Computed values

- interstitial H near the interface of SiO2 on GaN(1-100), 3.5 Å into the amorphous SiO2 from interface 2, bonded to 1 O at charge +1, bonded to 1 Si at charge -1: HSE06 (remark: one site in one model) net spin moment (charge state -1) 0.00 μB, length of the H atom's shortest bond, to Si (charge state -1) 1.468 Å, intrinsic atomic orbital (IAO) charge of the H atom (charge state -1) -0.19 e
- near-interface O vacancy complexed with 2 H atoms at o-Hf0.5Zr0.5O2(100)/a-SiO2, located 5.9 Å inside the orthorhombic Hf0.5Zr0.5O2 layer from interface 1: HSE06 (remark: one site in one model; the passivant doesn't stay bonded at the defect) net spin moment (charge state +4) 0.00 μB
- interstitial C near the interface of SiO2 on 4H-SiC(1-100), 1.1 Å into the amorphous SiO2 from interface 1, bonded to 1 C + 1 O at charge +2, bonded to 1 O at charge -2: HSE06 (remark: one site in one model; its rebonding leaves an atom further out short of a bond) net spin moment (charge state -1) 1 μB, length of the C atom's shortest bond, to O (charge state -1) 1.182 Å, intrinsic atomic orbital (IAO) charge of the C atom (charge state -1) 0.27 e, largest Hirshfeld spin of one atom, on C (charge state -1) 0.47 μB
- O vacancy decorated with NH near the interface of amorphous La2O3 on amorphous SiO2, 1.8 Å deep in a-La2O3, measured from interface 1: HSE06 (remark: one site in one model) net spin moment (charge state 0) 0.00 μB
- near-interface V_O plus F for Al2O3 on As-terminated In0.5Ga0.5As(001), located 1.8 Å into the amorphous Al2O3 film from interface 1, the upper As-terminated (001) In0.5Ga0.5As surface: HSE06 (remark: one site in one model) net spin moment (charge state +1) 0.00 μB, length of the F atom's shortest bond, to Al (charge state +1) 1.796 Å, intrinsic atomic orbital (IAO) charge of the F atom (charge state +1) -0.51 e
- interstitial-type O defect near the boundary of non-crystalline HfO2 on non-crystalline InGaZn4O7, a-HfO2 side, 2.4 Å from interface 1, nearest neighbors 3 Hf and 1 O (q = +2), 4 Hf (q = -2): HSE06 (remark: one site in one model; its depth differs with its charge) net spin moment (charge state +1) 1 μB, length of the O atom's shortest bond, to O (charge state +1) 1.302 Å, intrinsic atomic orbital (IAO) charge of the O atom (charge state +1) -0.23 e, largest Hirshfeld spin of one atom, on O (charge state +1) 0.54 μB